DFT results

| Compound | System | Theory | Quadrupole coupling eQVzz/h of ⁶⁹Ga [MHz] | Net spin on the atom (in its Voronoi cell) [electrons] |
|---|---|---|---|---|
| gallium mononitride | F_N–v_Ga center, charge 0, spin 1/2, about C1 symmetry, nucleus: Ga with 4 N at 1.92 to 1.95 Å, 1.92 Å from the atom with the most spin | r2SCAN on HSE06 geometries | -10.5 | -0.006 |